DFT results

Within r²SCAN+U, triclinic Li3Co2P3O11 (P1, #1) (element: Li) is found to have a Li-induced volumetric strain with respect to the empty framework of 12.7 %. LiCrGe2O6 (C2/c) was studied in r²SCAN+U, where its Li-induced volumetric strain with respect to the empty framework equals 2.7 %, its mean deinsertion voltage from the starting composition to the Li-free host equals 4.60 V, its average binding energy of the Li atoms equals 4.60 eV atom⁻¹, its energy of the fully Li-extracted structure relative to competing phases equals 148 meV per atom and its energy above hull (E_hull) of the Li-free host framework equals 148 meV per atom. Within r²SCAN+U, LiNiFeV2O8 (P1) is found to have a Li-induced volumetric strain with respect to the empty framework of 6.7 %, a mean deinsertion voltage from the starting composition to the Li-free host of 4.73 V, an average binding energy of the Li atoms of 4.73 eV atom⁻¹, an energy of the fully Li-extracted structure relative to competing phases of 67 meV per atom and an energy above hull (E_hull) of the Li-free host framework of 67 meV per atom. Within r²SCAN+U, monoclinic MoFeLiO4Cl (P21/m, #11) is found to have a Li-induced volumetric strain with respect to the empty framework of 4.0 %, a mean deinsertion voltage from the starting composition to the Li-free host of 3.40 V, an average binding energy of the Li atoms of 3.40 eV atom⁻¹, an energy of the fully Li-extracted structure relative to competing phases of -7 meV per atom and an energy above hull (E_hull) of the Li-free host framework of -7 meV per atom. Within r²SCAN+U, VLiSi2O6 pyroxene is found to have a Li-induced volumetric strain with respect to the empty framework of 1.6 %, a mean deinsertion voltage from the starting composition to the Li-free host of 3.42 V, an average binding energy of the Li atoms of 3.42 eV atom⁻¹, an energy of the fully Li-extracted structure relative to competing phases of 61 meV per atom and an energy above hull (E_hull) of the Li-free host framework of 61 meV per atom.